First-principles data

Q: What does r²SCAN give for a junction of two C40-phase VSi2(0001) electrodes separated by a layer of O with an areal density of 7 atoms nm⁻² (stack given from the bottom upwards, close-packed rows aligned) (remark: an idealized interface; a lower structure may exist)?
A: The mean net Bader charge on interlayer O is -1.60 e, the shortest O–Si interatomic distance is 1.66 Å and the shortest O–V interatomic distance is 1.92 Å.